compound, case, theory, remark, result
substitutional Sb on the Ru site in amorphous Ru80P20, mean value over the sites sampled, DFT (r2SCAN), this method missed its lab check; a learned potential made the glass; some hops end in hardly any well; sites were chosen for an easy hop of the host's atom, relative activation energy for vacancy hopping vs Ru (barrier difference less binding) -0.95 eV
amorphous In-Ga-Zn oxide (In:Ga:Zn = 1:4:1), "Ga atom (bonded to 5 O at 1.87 to 2.00 Å), defect-free, quenched sample 6", LAK on r2SCAN geometries, such values missed their lab check; a learned potential made the glass, nuclear quadrupole coupling constant C_Q of ⁷¹Ga 8.9 MHz